First-principles data

Calculations on N substituting for O in Sr2CoO2Br2 (I4/mmm) (1 in 10) with rVV10 yield a density of states within about 0.4 eV of the Fermi energy of 0.320 states/eV per atom, a spin polarization P close to the Fermi level of -66.55 %, a total spin moment per cell of 12.13 μ_B and a largest on-site spin moment of 2.044 μ_B.